First-principles data

Formula  Space group  Method  Result
Nd6Zn5  Immm  r2SCAN+rVV10  density ρ 6.96 g/cc; decomposition energy (negative if stable) 48 meV atom⁻¹; total density of states (TDOS) at EF 0.99 per eV per atom
Y7As3Se6  C2/m  r²SCAN  E_form -1.99 eV atom⁻¹